Simulation summary

Calculations on La4O3S3 (P2/m) (at a pressure of 6 GPa) with PBEsol+D3(BJ) yield an average electron effective mass of 0.83 m0.